When substitutional Tc on the Al site in wurtzite AlN (charge -1, spin 5/2, about C3v symmetry, nucleus: Al with 4 N at 1.84 to 1.90 Å, 3.15 Å from the atom with the most spin, mean of 3 alike) is calculated with r²SCAN on HSE06 geometries (remark: the isotropic part lacks core polarization), the isotropic component of the aluminum-27 hyperfine interaction is 3.96 MHz and the axial part b of the aluminum-27 hyperfine interaction (A∥ = A_iso + 2b) is 0.54 MHz.
When substitutional Os on the Al site in sapphire (Al2O3) (charge +2, spin 3/2, about C3 symmetry, nucleus: Al with 6 O at 1.84 to 1.98 Å, 3.52 Å from the atom with the most spin, mean of 3 alike) is calculated with r²SCAN on HSE06 geometries (remark: the isotropic part lacks core polarization), the isotropic component of the aluminum-27 hyperfine interaction is 1.72 MHz and the axial part b of the aluminum-27 hyperfine interaction (A∥ = A_iso + 2b) is 0.61 MHz.